Calculated properties

With r2SCAN, we obtain for magnesium-doped GaN with a dopant concentration of 10^16.5 cm⁻³, annealed at 800 °C after growth at 1400 °C, an anion share of 1 and a hydrogen partial pressure of 10^−1 bar (remark: hydrogen from H2 or its compound with the anion, whichever gives it the lower chemical potential) a Fermi level at 300 K of 0.230 eV.